DFT results

a free-standing (001) film of 6 cation layers cut from monoclinic (P21/c) Hf0.5Zr0.5O2, Hf and Zr in alternate planes, 2×1 cell, bare, doped with 1 N for O and 1 F for O per 53 Å² cell, dopants in the second cation layer at the face with the lower vacuum level before doping / r2SCAN+rVV10 (remark: not checked against measurements) / average number of cations bonded to N: 4 / average N bond length: 2.130 angstrom / mean N Bader charge: -1.68 e / average number of cations bonded to F: 3 / average F bond length: 2.240 angstrom / mean F Bader charge: -0.81 e